First-principles data

second transition state in the aqueous cleavage of the Ge-N bond of GeF3-NH2 (a cluster model of the oxidised surface of a nitride of Ge) by acid hydrolysis with H3O⁺, 3 further explicit waters, etchant at 1 mol/L, associative path; at this point: H transfer | ωB97M-V/SMD//B3LYP-D4 | Wiberg bond index (WBI) for the Ge-N bond to the departing group 0.74 | central Ge atomic charge (IAO) 1.89 e | leaving-nitrogen IAO charge -0.86 e
the fourth intermediate in the aqueous cleavage of the Ge-N bond of GeF3-NHGe(OH)3 (a cluster model of the oxidised surface of a nitride of Ge) by HF, 3 further explicit waters, etchant at 1 mol/L, associative path; at this point: adduct | ωB97M-V/SMD//B3LYP-D4 | Wiberg bond index (WBI) for the Ge-N bond to the departing group 0.45 | central Ge atomic charge (IAO) 1.82 e | leaving-nitrogen IAO charge -0.88 e | Wiberg bond index of the newly formed Ge–O bond 0.58
first intermediate in the aqueous cleavage of the Ge-N bond of GeF3-NHGe(OH)3 (a cluster model of the oxidised surface of a nitride of Ge) by HF with H3O⁺, 3 further explicit waters, etchant at 1 mol/L, its parts already together, associative path; at this point: adduct | ωB97M-V/SMD//B3LYP-D4 | Wiberg bond index (WBI) for the Ge-N bond to the departing group 0.84 | central Ge atomic charge (IAO) 1.85 e | leaving-nitrogen IAO charge -1.08 e | Wiberg bond index of the newly formed Ge–O bond 0.45
third intermediate in the aqueous cleavage of the Ge-N bond of GeF3-NHGe(OH)3 (a cluster model of the oxidised surface of a nitride of Ge) by acid hydrolysis with H3O⁺, 3 further explicit waters, etchant at 1 mol/L, associative path; at this point: adduct | ωB97M-V/SMD//B3LYP-D4 | Wiberg bond index (WBI) for the Ge-N bond to the departing group 0.51 | central Ge atomic charge (IAO) 1.88 e | leaving-nitrogen IAO charge -0.89 e | Wiberg bond index of the newly formed Ge–O bond 0.70